First-principles data

Interstitial Ca in alpha-quartz GeO2 [P3121] (in the lowest form on its migration path) was studied in DFT-PBEsol (remark: not checked against measurements), where its relaxation volume (charge +2, Fermi level at the valence band top) equals 20.0 Å³ and its relaxation volume (charge +2, Fermi level at the conduction band bottom) equals 30.0 Å³. Pca2_1 HfO₂ with 12.5 cat.% Y clustered on adjacent cation sites and compensating V_O on 3.12% of O sites (stress-free, Hf28Y4O62 cell) was studied in r2SCAN+rVV10, where its mean Bader charge of Hf equals 2.73 e and its mean Bader charge of O equals -1.38 e. Within r2SCAN+rVV10, the ligand transfer F* + SiBr(CH3)3 → Br* + SiF(CH3)3, which hands Br to a top Li atom (originally bonded to 5 F) on LiF(100) (1.18 nm² cell) (remark: this method missed its lab check on barriers) is found to have an activation barrier (from the adsorbed state) of 1.30 eV, a transition-state energy (relative to the separated reactants) of 0.97 eV and a reverse barrier (from the adsorbed products) of 0.70 eV. a C vacancy near the interface of nitrided SiO₂ on the polar faces of 4H-SiC (1.3 Å into the 4H-SiC from interface 1, the Si face, (0001), of 4H-SiC against nitrided SiO2, at a site bonded to 4 Si) was studied in DFT-HSE06 (remark: one site in one model), where its net spin moment (charge state -2) equals 0.00 μB and its shortest distance across the vacancy, Si-Si (charge state -2) equals 2.36 Å. S on N's site next to Zn on Al's site in wurtzite AlN [P63mc] (charge +1, spin 1/2, about Cs symmetry, nucleus: Al with 4 N at 1.89 to 1.91 Å, 1.91 Å from the atom with the most spin) was studied in r2SCAN on HSE06 geometries, where its quadrupole coupling eQVzz/h of ²⁷Al equals 3.04 MHz and its net spin on the atom (in its Voronoi cell) equals -0.004 electrons. Within RPBE//rev-vdW-DF2, the reaction CH3OH* → CH2OH* + H* on Ir(211) precovered with 1.6 (EtCp) per nm² (1.82 nm² cell) (remark: the barrier may be too high, as the path starts above the reactants' lowest state) is found to have an activation barrier from the adsorbed reactant of 0.55 eV and a reverse activation barrier from the separately adsorbed products of 1.15 eV. A C atom (in C4HF6; bonded to 2 C and F) of reacted hexafluorobutadiene (turned into C4HF6 (with H from the slab, on Hf and O)) on surface-hydroxylated m-HfO₂(001) (7.6 OH_br/nm²) (coverage 0.95 per nm²) was studied in PBEsol ΔSCF on r2SCAN+rVV10 geometries (remark: its lab check passed, but had no case like this; other products may be lower), where its core-level C 1s binding energy (from the vacuum level of the adsorbate-free surface, calibrated to one measured line) equals 293.08 eV. Within DFT-HSE06, Zn replacing Al near the interface of an amorphous Al₂O₃ layer on amorphous InGaZnO₄ (5.0 Å into the amorphous Al2O3 from interface 1, at a site bonded to 5 O) (remark: one site in one model) is found to have a net spin moment (charge state +1) of 2 μB, a length of the Zn atom's shortest bond, to O (charge state +1) of 1.913 Å, an intrinsic atomic orbital (IAO) charge of the Zn atom (charge state +1) of 1.59 e and a largest Hirshfeld spin of one atom, on O (charge state +1) of 0.58 μB. The O atom (of those within 4 Å) whose 1s level changes most at an O vacancy (charge +2) in indium zinc oxide (amorphous, 1 In per 2 Zn) was studied in r2SCAN with a full core hole (remark: such values missed their lab check; a learned potential made the glass; some sites aren't minima in HSE06; some sites include a lasting rearrangement of the glass), where its shift of the onset of the O K-edge absorption (relative to the same atom without the defect, highest of 31 sites) equals 0.34 eV, its scatter (1σ) of the shift of the onset of the O K-edge absorption (over 31 sites) equals 0.34 eV, its shift of the onset of the O K-edge absorption (relative to the same atom without the defect, mean over the 3 sites where it's bonded to 2 In and 1 Zn) equals -0.32 eV, its shift of the onset of the O K-edge absorption (relative to the same atom without the defect, mean over the 8 sites where it's bonded to 2 In and 2 Zn) equals -0.11 eV, its shift of the onset of the O K-edge absorption (relative to the same atom without the defect, mean over the 10 sites where it's bonded to 1 In and 3 Zn) equals -0.07 eV and its shift of the onset of the O K-edge absorption (relative to the same atom without the defect, mean over the 5 sites where it's bonded to 4 Zn) equals -0.35 eV. Pd₁ on bare wurtzite ZnO(10-10) was studied in HSE06+D3(BJ)//r2SCAN+rVV10 (remark: the same calculation in r2SCAN+rVV10 missed its lab check on metal adatoms), where its adsorption energy from the free atom (negative if bound) equals -1.755 eV. Within DFT-r2SCAN, the planar fault with fault vector ≈ [0.65 -0.62 0.57] obtained by relaxing the 1/2[1 -1 1](2 3 1) APB in CsCl-type OsAl (remark: it slid to another displacement vector as it relaxed) is found to have an excess volume per area of 0.10 Å, a shortest Al-Al distance of 2.55 Å, a shortest Al-Os distance of 2.50 Å and a shortest Os-Os distance of 2.47 Å. Within r2SCAN+rVV10, the etch step H2O2(g) → H2O (near the surface, with no covalent bond to it) + O (on the site's neighbour Si and a further C), with the surface's Si-C parted (the first reaction of H2O2 near the C-Si back bond of (*Si)3CH) on 4H-SiC(000-1) with a monolayer of H (one on each outermost C atom) (0.98 nm² cell) (remark: a structure isn't fully relaxed; on the hexagonally stacked one of this polytype's two terraces; charges from the smooth valence density) is found to have a total Bader charge of the atoms that came from the gas (at the transition state) of -0.72 e. A surface Mo atom (bonded to 10 Mo, and to N of the adsorbate; 0.1 Å above the adsorbate-free surface's top heavy atom; one of 5 alike) beside reacted W(NtBu)2(NMe2)2 (split into C10H24N3W (on Mo) and C2H6N (on Mo)) on adsorbate-free Mo(110) (coverage 0.65 per nm²) was studied in RPBE ΔSCF on r2SCAN+rVV10 geometries (remark: its lab check passed, but had no case like this; other products may be lower), where its core-level Mo 3d5/2 binding energy (from the Fermi level, calibrated to one measured line) equals 227.83 eV and its core-level Mo 3d5/2 binding-energy shift (relative to the substrate's own line) equals -0.06 eV. the intermediate in the aqueous cleavage of the Si-Si bond of SiH(SiH3)2-SiH3 (a cluster model of silicon) by HF2⁻ (no further explicit waters, etchant at 1 mol/L, direct path with no adduct; at this point: with the bond broken and a new group on the center) was studied in ωB97M-V/SMD//B3LYP-D4, where its Si-Si Wiberg bond order (bond to the leaving group) equals 0.05, its intrinsic atomic orbital charge on the central Si equals 0.70 e, its intrinsic atomic orbital charge on the leaving Si equals 0.00 e and its Si-F Wiberg bond order (new bond) equals 0.56. Within PBEsol on HSE06 geometries, a substitutional Ru impurity at the Ti site in rutile (titania) (charge +2, spin 1, about C2 symmetry, nucleus: Ti with 6 O at 1.89 to 2.13 Å, 3.66 Å from the atom with the most spin, mean of 2 alike) is found to have a net spin on the atom (in its Voronoi cell) of 0.010 electrons. Within RPBE, Ru at the coincidence interface of Mo(110) with Ru(0001) (one solute atom per 1.05 nm², matched at 15:16 surface cells, rotated by 24.7°, Ru strained by 3% and 0.9%) (remark: not checked against measurements; an idealized interface, with no sites tried inside the Ru) is found to have a segregation energy from a substitutional site in bulk Mo (negative if bound) (most stable site) of -0.40 eV. Si2H6 adsorbed on Si-terminated IrSi(011) (axes b < a < c) precovered with 4.4 PF3 per nm² (1.57 nm² cell) was studied in r2SCAN+rVV10//rev-vdW-DF2 (remark: the same calculation in rev-vdW-DF2 missed its lab check on clean surfaces; an adsorbed state may be short-lived; it may split as it lands; it binds differently on the clean surface), where its change in adsorption energy from the clean surface (positive if weaker) equals 0.17 eV. Within r2SCAN+rVV10//rev-vdW-DF2, RhCl(PF3) adsorbed on Rh(100) (remark: the same calculation in rev-vdW-DF2 missed its lab check) is found to have a formation energy (against Rh(s), HCl(g), HF(g), PH3(g) and H2(g)) of -4.19 eV. Within PBE0-D3(BJ)/SMD//B3LYP-D4, the aqueous Si(OH)₃-OSi(OH)₃ + H₃PO₄ + H₃O⁺ reaction (Si–O cleavage, SiO₂ cluster model) (3 further explicit waters, etchant at 1 mol/L, its parts already together, an alternative to the lowest path found, associative path) (remark: this method missed its lab check) is found to have a Gibbs energy barrier at 25 °C (largest rise from the reactants or any minimum reached first) of 74.1 kJ/mol. Within harmonic transition-state theory on optB88-vdW//rev-vdW-DF2, the reaction Al(EtCp)Cl2* → Al(EtCp)Cl* + Cl* on Al/Ru-terminated RuAl(110) (remark: the same calculation in rev-vdW-DF2 missed its lab check on barriers) is found to have a log10 of the reaction probability per collision from the gas (300 °C) of 0.0. An ordered monolayer of the phosphonic acid C10H6F17O3P (R-PO(OH)2 → RPO3H* + ½ H2, R = 1H,1H,2H,2H-perfluorodecyl) on uncoated θ-TaN(0001) whose outermost layer is Ta (3.36 molecules per nm², 1 per cell) was studied in rev-vdW-DF2 (remark: this kind of calculation missed its lab check; such tilts were far too large; a packing that reacted further is lower, so the layer may not last), where its tilt of the tails from the surface normal equals 21 degrees. Within DD-r2SCAN, a substitutional Au dopant neighboring a substitutional N dopant in diamond cubic elemental silicon [Fd-3m] (net spin 2 μB at charge 0 and 1 μB at charge -1) (remark: the spin is unsure; from an extrapolated curve; such barriers missed their lab check, and real ones can be far lower) is found to have a classical capture barrier from the configuration-coordinate curves (electron capture at charge 0) of 0.15 eV and a classical capture barrier from the configuration-coordinate curves (hole capture at charge -1) of 0.56 eV. S substituting for Ir at the IrAl(110)/Ta-terminated WC-type TaN(0001) coincidence interface (one solute atom per 1.14 nm², matched at 9:16 surface cells, rotated by 5.9°, TaN strained by -0.4% and -4.2%) was studied in RPBE (remark: not checked against measurements; an idealized interface, with no sites tried inside the TaN), where its segregation energy from a substitutional site in bulk IrAl (negative if bound) (most stable site) equals -1.70 eV. Within r2SCAN ΔSCF on r2SCAN+rVV10 geometries, an F atom (in F5W; bonded to W; F-W 1.87 Å) of the adsorbed product of the step WF6 → WF5* + F* on bare GaAs(110) (coverage 0.74 per nm²) (remark: not checked against measurements; the product may have lower forms) is found to have an initial-state part of the F 1s shift (relative to F bonded to W in gaseous WF6) of -1.23 eV. Within r2SCAN on r2SCAN+rVV10 geometries, the reaction Ge-Se + HF → Ge-F + H-Se of one molecule with one Ge-Se bond in amorphous GeSe2 (at one 2.38 Å bond picked as typical, with the attacked Ge bonded to 4 Se, and the leaving Se to 2 Ge at an angle of 80° to the bond) (remark: not checked against measurements; a learned potential made the glass) is found to have an energy of the molecule beside the bond before it reacts (relative to the free gas and the empty glass) of -0.24 eV. Within RPBE-D3(0) on r2SCAN+rVV10 geometries, a single C atom on free-standing monolayer 1H-WS₂ with two S vacancies, one per face, as close together as possible (remark: r2SCAN+rVV10 missed the one such barrier measured; bonds of the sheet break open; only between two bound sites, not for getting free; leaving the opening costs more; partly strain, at r2SCAN+rVV10's lattice constant) is found to have a barrier to pass through the sheet from where it lands of 0.58 eV. Within r2SCAN+rVV10, a free-standing (001) slab of monoclinic (P21/c) HfO₂ with 6 cation layers (2×1 cell, bare, doped with 1 Ce for Hf per 53 Å² cell, dopants in the outermost cation layer) (remark: not checked against measurements) is found to have a solution energy (taking up fluorite CeO2 and giving off monoclinic HfO2) of -0.510 eV per Ce and a change on doping in the vacuum-level step (face near the dopants minus far face) of -0.72 eV. Within DFT-r2SCAN, an In atom (bonded to 6 O; to 7 O without the defect; 2.44 Å from the defect) at an O vacancy (charge +2; the missing O was bonded to 3 In and 1 Zn; nearest metals In at 2.2 Å, In at 2.4 Å, In at 2.4 Å, Zn at 2.9 Å and Ga at 3.5 Å) in amorphous InGaZnO_x (In/Ga/Zn molar ratio 2/1/1) (remark: such values missed their lab check, which had only other elements; a learned potential made the glass; includes a lasting rearrangement of the glass) is found to have a quadrupole coupling C_Q of ¹¹⁵In of -177 MHz and a field-gradient asymmetry η of 0.67. Within HISS, As on O's site in monoclinic ZrO2 [P21/c] (on the O site with 4 Zr neighbours at a mean 2.21 Å, net spin 1 μB at charge +4 and 0 μB at charge +3) (remark: it has rearranged away from the named sites; one charge is never the lowest (negative U); such values missed their lab check) is found to have a vertical emission energy if radiative (electron capture at charge +4) of 3.04 eV and a vertical photoionization energy (electron release from charge +3) of 4.93 eV. gaseous Cr(CO)5(NCMe)⁺ (doublet, cation of: (acetonitrile)pentacarbonylchromium) was studied in ωB97X-D3(BJ), where its Hirshfeld charge on the Cr atom equals 0.30 e, its least positive Hirshfeld charge on one carbonyl ligand equals 0.08 e, its most positive Hirshfeld charge on one carbonyl ligand equals 0.10 e, its Hirshfeld charge on the acetonitrile ligand equals 0.27 e, its Hirshfeld spin population on the Cr atom equals 0.88 and its lowest Hirshfeld spin population on one carbonyl ligand equals 0.01. Within transition-state theory on RPBE//r2SCAN+rVV10, the etch step (*N)2SiF2 + HF(g) + NH3(g) → (*N)SiF3 + *NH + NH3(g) (HF breaking the Si-N back bond, with NH3 as the proton's relay; once the site has reacted with 1 HF) on a-Si₃N₄ surface at coverages of 4.3 nm⁻² for NH₂ and 4.3 nm⁻² for NH (at the Si that starts bonded to F at 1.59, F at 1.60, N at 1.71 and N at 1.73 Å, whose 1.71 Å bond breaks, 1.16 nm² cell) (remark: r2SCAN+rVV10 missed its lab check on barriers; a lower path may exist; its edge-sharing tetrahedra may be unusually reactive; one patch of a glass that a learned potential made; one site of one small amorphous model; the surface is metastable, as it has a lower form) is found to have a log10 of the rate constant of crossing the barrier in s⁻¹ (from the adsorbed state, 25 °C) of -6.3, a log10 of the rate constant of crossing the barrier in s⁻¹ (from the adsorbed state, 250 °C) of 1.8 and a log10 of the rate constant of crossing the barrier in s⁻¹ (from the adsorbed state, 600 °C) of 6.1. the reaction AlH2(Cp)* → AlH2* + (Cp)* on Al/Cu-terminated η2-CuAl(001) (axes b < c < a) was studied in RPBE//rev-vdW-DF2 (remark: this method puts whole depositions too far uphill), where its reaction energy (each species adsorbed separately) equals 0.12 eV.